First-principles data

compound; space group; method; result
NaGaSe2; I-42d; r2SCAN; "elastic constant C33 27.57 GPa; elastic constant C44 19.17 GPa; highest zone-centre vibration of the computed cell 260.5 cm⁻¹; Poisson's ratio (Hill average) 0.373; longitudinal speed of sound in a polycrystal 3.330 km/s; transverse speed of sound in a polycrystal 1.500 km/s"
LaPt₄Pd; P6/mmm; PBEsol; "elastic constant C33 355.2 GPa; elastic constant C44 77.93 GPa; highest zone-centre vibration of the computed cell 251.4 cm⁻¹; Poisson's ratio (Hill average) 0.316; longitudinal speed of sound in a polycrystal 4.401 km/s; transverse speed of sound in a polycrystal 2.282 km/s"
HfIn₂; I4₁/amd; PBEsol; "elastic constant C33 152.3 GPa; elastic constant C44 50.39 GPa; Poisson's ratio (Hill average) 0.286; longitudinal speed of sound in a polycrystal 3.864 km/s; transverse speed of sound in a polycrystal 2.116 km/s; elastic Debye temperature 253.7 K"
Hf4MnRh3; P4/mmm; r2SCAN; "elastic constant C33 297.1 GPa; elastic constant C44 60.75 GPa; Poisson's ratio (Hill average) 0.362; longitudinal speed of sound in a polycrystal 4.430 km/s; transverse speed of sound in a polycrystal 2.062 km/s; elastic Debye temperature 270.0 K"
Y₃Ru₂Zn; P4/mmm; PBEsol; "elastic constant C33 132.3 GPa; elastic constant C44 39.00 GPa; Poisson's ratio (Hill average) 0.309; longitudinal speed of sound in a polycrystal 4.495 km/s; transverse speed of sound in a polycrystal 2.365 km/s; elastic Debye temperature 290.1 K"
ZrV3Mo2N6; P3m1; HSE06; "elastic constant C33 788.6 GPa; elastic constant C44 236.6 GPa; Poisson's ratio (Hill average) 0.263"
Ca₂Mg₂Cu; R3̄m; PBEsol; "elastic constant C33 65.52 GPa; elastic constant C44 11.46 GPa; Poisson's ratio (Hill average) 0.265; longitudinal speed of sound in a polycrystal 4.766 km/s; transverse speed of sound in a polycrystal 2.696 km/s; elastic Debye temperature 305.0 K"
BaRu₂BP; I4mm; PBEsol; "elastic constant C33 108.2 GPa; elastic constant C44 29.79 GPa; Poisson's ratio (Hill average) 0.266; longitudinal speed of sound in a polycrystal 4.875 km/s; transverse speed of sound in a polycrystal 2.752 km/s; elastic Debye temperature 346.3 K"
TaV₂Co₅; I4/mmm; PBEsol; "elastic constant C33 385.6 GPa; elastic constant C44 147.5 GPa; Poisson's ratio (Hill average) 0.310; longitudinal speed of sound in a polycrystal 6.254 km/s; transverse speed of sound in a polycrystal 3.281 km/s; elastic Debye temperature 485.0 K"
Ca₄Pd₂Au; R3̄m; PBEsol; "elastic constant C33 66.67 GPa; elastic constant C44 25.45 GPa; Poisson's ratio (Hill average) 0.311; longitudinal speed of sound in a polycrystal 3.649 km/s; transverse speed of sound in a polycrystal 1.910 km/s; elastic Debye temperature 218.9 K"
MgZrSn; P4/nmm; PBEsol; "elastic constant C33 167.2 GPa; elastic constant C44 23.23 GPa; Poisson's ratio (Hill average) 0.313"
ordered TiTa₀.₅Nb₀.₅Al₆; P4/mmm; HSE06; "elastic constant C33 267.2 GPa; elastic constant C44 111.7 GPa; Poisson's ratio (Hill average) 0.169"